With r2SCAN+rVV10, we obtain for Au$_6$MgSb [Fm$\bar{3}$m] a magnetic moment of 0.00 μB/atom.
With DFT-PBE, we obtain for TaNaH$_6$ [P$\bar{6}$m2] an average volume per atom of 10.2 Å3/atom.
With r2SCAN+rVV10, we obtain for AuTlTe [Pmma] an E$_f$ of -0.21 eV per atom.
Calculations on Ti$_2$Li$_2$O$_5$ [C2/m] with the learned potential PET-MAD, at its own relaxed structure and not DFT's yield a V (MLIP-relaxed) of 9.81 Å3/atom, a formation energy from geometry optimization with a machine learning interatomic potential alone of -3.019 eV per atom and an E$_{hull}$ (ML potential only, no DFT relaxation) of 23 meV/atom.